crystal; space group; system; functional; remark; result
Ga2ScInO6; R3; neutral In vacancy, 40-atom cell; r2SCAN; -; "total spin moment ms of the cell 3 Bohr magnetons; largest on-site spin moment 0.509 Bohr magnetons"
orthorhombic HfVO4; Cmmm; (010) surface, 6.6 Å film; PBEsol; -; surface formation energy 0.6 J m⁻²
GaBN2; P3m1; (11-20) surface, 4.3 Å film; r2SCAN; -; surface formation energy 1.2 J m⁻²
Ta4Co2N; Fd-3m; neutral H interstitial, 28-atom cell, from the pure elements; PBE; -; energy of formation 0.1 eV
Ta2WCN2; Amm2; -; PET-OMAD-S (machine-learned potential); -; cell volume per atom 11 Å3/atom
4Hc-tantalum diselenide; -; two-dimensional (2D) nanosheet, 4 layers; PBE+D3(BJ); -; "mean nearest-neighbor separation 2.596 angstrom; thickness d from the bottommost to the topmost atom 22.05 angstrom; mean spacing of neighbouring layers 6.225 angstrom"
GaAlAs2; P3m1; (11-20) surface, 6.0 Å film; PBEsol; -; surface formation energy 0.7 J m⁻²
trigonal CuInP2Se6 (copper indium selenophosphate); P-31c; two-dimensional (2D) nanosheet, 2 layers; PBE+D3; -; ionization energy 5.6 eV
Ni2GeSi; Pmn21; (010) surface, 10.5 Å film; PET-OMat-S (machine-learned potential); -; surface formation energy 1.5 J m⁻²
orthorhombic TiSi (titanium monosilicide); Cmmm; (100) surface, 9.1 Å film; PET-OMat-S (machine-learned potential); -; surface formation energy 1.5 J m⁻²
L11 PtAg; R-3m; neutral Pt vacancy, 32-atom cell, Pt-rich; PBEsol; doubtful; energy of formation 1.8 eV
trigonal In2GaSb3; P3m1; neutral In vacancy defect (Vac_In) (site 1 of 2), 24-atom cell; r²SCAN+D4; -; electronic DOS in a window of about ±0.4 eV centered on the Fermi energy 0.360 states/eV per atom
monoclinic InGa2P2As; Cm; neutral As vacancy defect (Vac_As), 36-atom cell; LAK; doubtful: the moment doesn't fit the electron count, so bands are partly filled on this k-mesh; "total spin moment ms of the cell 0.895 Bohr magnetons; largest on-site spin moment 0.146 Bohr magnetons"
WC-type zirconium monotelluride; -; neutral interstitial Te (Te_i), 36-atom cell, Te-rich; PET-MAD-S 1.6 (machine-learned potential); -; energy of formation 4.6 eV
tetragonal HfZrSiGeO8; I-4; -; HSE06+D3(BJ); -; calculated bandgap 6.0 eV
orthorhombic Cu2BiSbS4; Pmn21; -; PET-OMAD-S (machine-learned potential); -; heat of formation -0.3 eV/atom
rhombohedral WIr3O8; R-3; N atom occupying an O lattice site (N_O) (next to 3 Ir), 12.5% N; PBEsol; -; "a-axis length 6.920 angstrom; c-axis length 8.515 angstrom; average distance from the dopant site to its 3 nearest neighbors 1.934 angstrom; change in average atomic volume -0.068 %"
NbSSe; -; Br atom occupying a Se lattice site (Br_Se) in a sheet, 14.3% Br; PBE; doubtful; electronic DOS in a window of about ±0.4 eV centered on the Fermi energy 0.627 states/eV per atom
Th2Al; I4/mcm; (101) surface, 9.0 Å film; PBEsol; -; surface formation energy 1.4 J m⁻²
trigonal BeMgO2; P3m1; (11-20) surface, 9.1 Å film; HSE06@PBE; -; ionization energy 6.7 eV
wurtzite aluminium phosphide; -; (10-10) surface, 16.7 Å film; r²SCAN+rVV10; -; ionization energy 5.9 eV
cubic Cs3AlF6; Fm-3m; (110) surface, 6.5 Å film; PBE0@PBE; -; ionization energy 8.4 eV
A15 Ti3Ir; -; neutral Ti on the Ir site (Ti_Ir), 32-atom cell; PBE; doubtful: the average over energy may be far from the value at the Fermi level itself, and can even change the other way; electronic DOS in a window of about ±0.4 eV centered on the Fermi energy 1.395 states/eV per atom
monoclinic Ge4SOSeTe; Pm; -; PBE; -; directionally averaged hole effective mass (harmonic mean) 0.472 m0